Computed values

Calculations on amorphous HfO₁.₁₉₅N₀.₅₃₇ with r2SCAN with HSE06's shift (remark: a learned potential made the glass) yield a theoretical band gap energy by the Tauc method of 3.54 eV and an index of refraction at 633 nm of 2.345.

With r2SCAN with HSE06's shift, we obtain for amorphous Ge₂₀Te₄₅Se₃₅ (remark: a learned potential made the glass; this method failed a lab check: Tauc gap, between like materials) a theoretical band gap energy by the Tauc method of 0.963 eV.

With r2SCAN with HSE06's shift, we obtain for amorphous 35.1Al₂O₃·44.6HfO₂·20.3ZrO₂ (remark: a learned potential made the glass) a theoretical band gap energy by the Tauc method of 5.50 eV and an index of refraction at 633 nm of 1.923.

With r2SCAN with HSE06's shift, we obtain for amorphous Ge₃₅As₃₅Se₃₀ (remark: a learned potential made the glass; this method failed a lab check: Tauc gap, between like materials) a theoretical band gap energy by the Tauc method of 0.843 eV.

With r2SCAN with HSE06's shift, we obtain for amorphous 37BaO·34SiO₂·29GeO₂ (remark: a learned potential made the glass) a theoretical band gap energy by the Tauc method of 5.25 eV and an index of refraction at 633 nm of 1.695.

With r2SCAN with HSE06's shift, we obtain for amorphous Si85B15 oxide (remark: a learned potential made the glass) a theoretical band gap energy by the Tauc method of 8.48 eV and an index of refraction at 633 nm of 1.447.

With r2SCAN with HSE06's shift, we obtain for amorphous 43SiO₂·57TeO₂ (remark: a learned potential made the glass) a theoretical band gap energy by the Tauc method of 3.90 eV and an index of refraction at 633 nm of 1.899.

With r2SCAN with HSE06's shift, we obtain for amorphous 32.9In₂O₃·37.8ZnO·22.4WO₃·7Ga₂O₃ (remark: a learned potential made the glass) a theoretical band gap energy by the Tauc method of 3.19 eV and an index of refraction at 633 nm of 2.067.

Calculations on amorphous 39.9In₂O₃·39.2SiO₂·21ZrO₂ with r2SCAN with HSE06's shift (remark: a learned potential made the glass) yield a theoretical band gap energy by the Tauc method of 3.56 eV and an index of refraction at 633 nm of 1.920.

Calculations on amorphous Zr₀.₃₈La₀.₂₆Si₀.₂Hf₀.₁₆O₀.₇₄₈N₀.₇₄₈ with r2SCAN with HSE06's shift (remark: a learned potential made the glass) yield a theoretical band gap energy by the Tauc method of 3.27 eV and an index of refraction at 633 nm of 2.378.

With r2SCAN with HSE06's shift, we obtain for amorphous Ta62Te38 oxide (remark: a learned potential made the glass) a theoretical band gap energy by the Tauc method of 4.12 eV and an index of refraction at 633 nm of 2.120.

With r2SCAN with HSE06's shift, we obtain for amorphous Ta34Zr30Y20Sc16 oxide (remark: a learned potential made the glass) a theoretical band gap energy by the Tauc method of 4.91 eV and an index of refraction at 633 nm of 2.124.

With r2SCAN with HSE06's shift, we obtain for amorphous Al₀.₇₄Si₀.₁₈B₀.₀₈O₀.₈₉₇N₀.₄₆₂ (remark: a learned potential made the glass) a theoretical band gap energy by the Tauc method of 4.93 eV and an index of refraction at 633 nm of 1.780.

Calculations on amorphous Al51Si37P12 oxide with r2SCAN with HSE06's shift (remark: a learned potential made the glass) yield a theoretical band gap energy by the Tauc method of 6.25 eV and an index of refraction at 633 nm of 1.562.

Calculations on amorphous 70.9Ta₂O₅·29.1ZrO₂ with r2SCAN with HSE06's shift (remark: a learned potential made the glass) yield a theoretical band gap energy by the Tauc method of 4.70 eV and an index of refraction at 633 nm of 2.116.

Calculations on amorphous Si₀.₃₈Ba₀.₃₅B₀.₂₇O₁.₁₂₁N₀.₂₆₃ with r2SCAN with HSE06's shift (remark: a learned potential made the glass) yield a theoretical band gap energy by the Tauc method of 5.02 eV and an index of refraction at 633 nm of 1.714.

With r2SCAN with HSE06's shift, we obtain for amorphous 42.6HfO₂·39.1TiO₂·18.3Al₂O₃ (remark: a learned potential made the glass) a theoretical band gap energy by the Tauc method of 4.22 eV and an index of refraction at 633 nm of 2.078.

With r2SCAN with HSE06's shift, we obtain for amorphous Ge₃₀As₃₄Te₃₆ (remark: a learned potential made the glass; this method failed a lab check: Tauc gap, between like materials) a theoretical band gap energy by the Tauc method of 0.656 eV.

With r2SCAN with HSE06's shift, we obtain for amorphous Ge₂₀As₃₆Te₄₄ (remark: a learned potential made the glass; this method failed a lab check: Tauc gap, between like materials) a theoretical band gap energy by the Tauc method of 0.603 eV.

With r2SCAN with HSE06's shift, we obtain for amorphous Hf54Al30Si16 oxide (remark: a learned potential made the glass) a theoretical band gap energy by the Tauc method of 5.67 eV and an index of refraction at 633 nm of 1.883.

Calculations on amorphous Al₀.₅₆Hf₀.₄₄O₁.₁₂₆N₀.₃₉₆ with r2SCAN with HSE06's shift (remark: a learned potential made the glass) yield a theoretical band gap energy by the Tauc method of 4.25 eV and an index of refraction at 633 nm of 2.046.

With r2SCAN with HSE06's shift, we obtain for amorphous Sn43Ge29In28 oxide (remark: a learned potential made the glass) a theoretical band gap energy by the Tauc method of 2.54 eV and an index of refraction at 633 nm of 2.015.

With r2SCAN with HSE06's shift, we obtain for amorphous Si₃₄Se₆₆ (remark: a learned potential made the glass; this method failed a lab check: Tauc gap, between like materials) a theoretical band gap energy by the Tauc method of 2.58 eV.

Calculations on amorphous Si₀.₆₈Ca₀.₃₂O₀.₅₁₇N₀.₇₇₅ with r2SCAN with HSE06's shift (remark: a learned potential made the glass) yield a theoretical band gap energy by the Tauc method of 4.90 eV and an index of refraction at 633 nm of 1.882.

With r2SCAN with HSE06's shift, we obtain for amorphous 92Nb₂O₅·8Al₂O₃ (remark: a learned potential made the glass) a theoretical band gap energy by the Tauc method of 4.24 eV.

With r2SCAN with HSE06's shift, we obtain for amorphous Ga₉Ge₃₆Te₃₅Se₂₀ (remark: a learned potential made the glass; this method failed a lab check: Tauc gap, between like materials) a theoretical band gap energy by the Tauc method of 0.612 eV.

With r2SCAN with HSE06's shift, we obtain for amorphous Ge₁₆Sb₃₄Se₅₀ (remark: a learned potential made the glass; this method failed a lab check: Tauc gap, between like materials) a theoretical band gap energy by the Tauc method of 0.965 eV.

With r2SCAN with HSE06's shift, we obtain for amorphous Si₀.₈₁Al₀.₁Ca₀.₀₉O₁.₀₇N₀.₅₂₇ (remark: a learned potential made the glass) a theoretical band gap energy by the Tauc method of 5.45 eV and an index of refraction at 633 nm of 1.703.

With r2SCAN with HSE06's shift, we obtain for amorphous 25.8Nb₂O₅·31.4TiO₂·42.8TeO₂ (remark: a learned potential made the glass) a theoretical band gap energy by the Tauc method of 3.86 eV and an index of refraction at 633 nm of 2.229.

With r2SCAN with HSE06's shift, we obtain for amorphous Sb33Ge32Te35 (remark: a learned potential made the glass; this method failed a lab check: Tauc gap, between like materials) a theoretical band gap energy by the Tauc method of 0.317 eV.

Calculations on amorphous Si₂₁Sb₂₀Te₃₇Se₂₂ with r2SCAN with HSE06's shift (remark: a learned potential made the glass; this method failed a lab check: Tauc gap, between like materials) yield a theoretical band gap energy by the Tauc method of 1.28 eV.

With r2SCAN with HSE06's shift, we obtain for amorphous Hf₀.₅La₀.₃₉Si₀.₁₁O₁.₁₈₂N₀.₄₁₅ (remark: a learned potential made the glass) a theoretical band gap energy by the Tauc method of 4.02 eV and an index of refraction at 633 nm of 2.182.